Computed values

Crystal  Symmetry  Method  Debye temperature derived from elastic moduli [K]
hexagonal RbBeSb  P-6m2, no. 187  AM05  249.2